Calculated properties

Compound	Symmetry	Method	Result
double perovskite Sr2LuIrO6	-	r2SCAN meta-GGA	magnetic moment per atom 0.20 Bohr magnetons per atom
C12I4F6	P21212	r2SCAN+rVV10	distance to the convex hull 333 meV/atom; cohesive energy of the solid 5.07 eV atom⁻¹; mass density 3.23 g cm⁻³; E_form (SOC) -0.359 eV atom⁻¹
Mg2Hf4CN	P-3m1	r2SCAN meta-GGA	Hf–N nearest-neighbor distance 2.24 Å; Hf–C nearest-neighbor distance 2.25 Å; Mg–Hf nearest-neighbor distance 3.21 Å
Sn2TaNbTe4	P-6m2	HSE06 hybrid DFT	theoretical VBM–CBM gap 0.00 eV
Zr5Sn3C	P63/mcm	r2SCAN meta-GGA	C 2p electron count per atom (filled states) 3.3; band center ε_2p − EF of occupied C states -3.21 eV
ScZrS2	R3m	r2SCAN meta-GGA	width of the photon-energy range with hyperbolic dispersion 0.00 eV; mean imaginary part of the interband dielectric function from 800 to 2500 nm 30
K3ScTe3	C2/m	r2SCAN+rVV10	electron density-of-states effective mass 3.7 mₑ; effective density of states in the conduction band at 300 K 1.8e+20 cm^-3; ΔE to next CB 0.58 eV; hole effective mass mh* 2.8 mₑ; mdh* 3.9 mₑ; NV (300 K) 1.9e+20 cm^-3
NaSr2CeS4	P2/m	HSE06 hybrid DFT	theoretical VBM–CBM gap 2.64 eV